First-principles data

crystal; space group; case; theory; remark; result
BiPd; P63/mmc; (11-20) surface, 13.0 Å film; DFT-PBE; -; near-Fermi-level density of states (DOS, window half-width ≈ 0.2 eV) 0.571 states/eV per atom
rhombohedral TiSSe; R3m; -; r2SCAN+rVV10; doubtful; near-Fermi-level density of states (DOS, window half-width ≈ 0.2 eV) 0.172 states/eV per atom
hexagonal TaNbC₂(112̄0) surface; P6̄m2; thickness t = 3.7 Å; DFT (LDA); -; near-Fermi-level density of states (DOS, window half-width ≈ 0.2 eV) 0.343 states/eV per atom
orthorhombic WMo(001) surface; Imma; thickness t = 13.3 Å; DFT-PBEsol; -; near-Fermi-level density of states (DOS, window half-width ≈ 0.2 eV) 0.672 states/eV per atom
trigonal TiSnSe(112̄0) surface; P3m1; thickness t = 6.7 Å; DFT (LDA); -; near-Fermi-level density of states (DOS, window half-width ≈ 0.2 eV) 0.831 states/eV per atom
monoclinic Ag₂Cu₃Al₅(010) surface; C2/m; thickness t = 4.1 Å; PBE+D3(BJ); -; near-Fermi-level density of states (DOS, window half-width ≈ 0.2 eV) 0.457 states/eV per atom
ScGaAl2P4; P4/mmm; (110) surface, 10.3 Å film; DFT (LDA); -; near-Fermi-level density of states (DOS, window half-width ≈ 0.2 eV) 0.328 states/eV per atom
CaAu2Cd; Fm-3m; (110) surface, 4.9 Å film; AM05; doubtful; near-Fermi-level density of states (DOS, window half-width ≈ 0.2 eV) 0.340 states/eV per atom
NiAs-type SnCu(101̄0) surface; -; thickness t = 3.6 Å; DFT (LDA); -; near-Fermi-level density of states (DOS, window half-width ≈ 0.2 eV) 0.512 states/eV per atom
rhombohedral Cd₂SSe; R3̄m; -; DFT-PBEsol; doubtful; near-Fermi-level density of states (DOS, window half-width ≈ 0.2 eV) 0.123 states/eV per atom
TiCu; -; (001) thin film, approx. thickness 12 Å, Zr instead of the outermost Ti; DFT-PBE; -; "near-Fermi-level density of states (DOS, window half-width ≈ 0.2 eV) 0.734 states/eV per atom; near-EF spin polarization 9.52 %; largest on-site spin moment 0.276 μ_B"
Au₂InGa₂; -; (0001) thin film, about 13 Å thick, orientation given in the ordered crystal's axes, with germanium in place of the outermost gallium; DFT (LDA); -; near-Fermi-level density of states (DOS, window half-width ≈ 0.2 eV) 0.450 states/eV per atom
WGeSi; -; (100) thin film, thickness: approx. 8 Å; DFT-PBE; -; near-Fermi-level density of states (DOS, window half-width ≈ 0.2 eV) 0.545 states/eV per atom
LiAg2; P-3m1; (0001) surface, 20.4 Å film; PBE+D3; -; near-Fermi-level density of states (DOS, window half-width ≈ 0.2 eV) 0.277 states/eV per atom
TaTiSi₂; -; (100) thin film, about 10 Å thick, orientation given in the ordered crystal's axes, with niobium in place of the outermost titanium; PBE+rVV10L; -; near-Fermi-level density of states (DOS, window half-width ≈ 0.2 eV) 0.642 states/eV per atom
orthorhombic TiNbGe₂(010) surface; Cmmm; thickness t = 7.0 Å; DFT-PBE; -; near-Fermi-level density of states (DOS, window half-width ≈ 0.2 eV) 0.773 states/eV per atom
tetragonal TaNb₂C₃; I4/mmm; -; DFT-PBEsol; -; near-Fermi-level density of states (DOS, window half-width ≈ 0.2 eV) 0.306 states/eV per atom
L12 PtNi3; Pm-3m; (111) surface, 6.2 Å film; DFT (LDA); -; "near-Fermi-level density of states (DOS, window half-width ≈ 0.2 eV) 1.902 states/eV per atom; near-EF spin polarization -71.13 %; largest on-site spin moment 0.755 μ_B"
NbWSi4; C2/m; -; rev-vdW-DF2; -; near-Fermi-level density of states (DOS, window half-width ≈ 0.2 eV) 0.261 states/eV per atom
rocksalt TiC(110) surface; Fm3̄m; thickness t = 6.1 Å; DFT-PBE; -; near-Fermi-level density of states (DOS, window half-width ≈ 0.2 eV) 0.216 states/eV per atom
alpha-Zr(0001) surface; -; thickness t = 10.2 Å; DFT-r2SCAN; -; near-Fermi-level density of states (DOS, window half-width ≈ 0.2 eV) 1.436 states/eV per atom
monoclinic PtPdSi(010) surface; C2/m; thickness t = 5.9 Å; DFT-PBE; -; near-Fermi-level density of states (DOS, window half-width ≈ 0.2 eV) 0.337 states/eV per atom
C40 VSi₂(0001) surface; -; thickness t = 10.6 Å; DFT (LDA); -; "near-Fermi-level density of states (DOS, window half-width ≈ 0.2 eV) 0.828 states/eV per atom; near-EF spin polarization -2.80 %; largest on-site spin moment 0.642 μ_B"
AgAl; R-3m; (11-20) surface, 7.3 Å film; optB88-vdW; -; near-Fermi-level density of states (DOS, window half-width ≈ 0.2 eV) 0.314 states/eV per atom